With DFT-r2SCAN, we obtain for a neutral missing S atom in Ca1 Ga2 S4 (Cccm) (S-rich chemical potentials) an energy of formation of 2.9 eV.
Calculations on a neutral N vacancy in Mg3BN3 (P4/mmm) (N-rich) with DFT-r2SCAN yield an energy of formation of 2.9 eV.